an O vacancy in amorphous InGaZnO4 (cooled at 3 K/ps) (168-atom sample no. 4, Fermi level at the conduction band minimum, against ½O2) was studied in HSE (remark: a learned potential made the glass; not checked against measurements), where its formation energy of the most favorable site in the +2 charge state equals 1.78 eV and its formation energy of the most favorable site in the 0 charge state equals 2.76 eV.

Within r²SCAN, Al on Si's site next to interstitial C in diamond cubic Si (space group Fd-3m) (charge 0, C2v symmetry, atom: the defect's C, with 2 Si and 1 Al as neighbours) is found to have an on-site IFC along the stiffest principal axis (rest of the lattice fixed) of 33.5 eV/Å², an on-site force constant along the intermediate principal axis (all other atoms fixed) of 19.1 eV/Å² and a lowest eigenvalue of the single-atom Hessian (all other atoms frozen) of 3.16 eV/Å².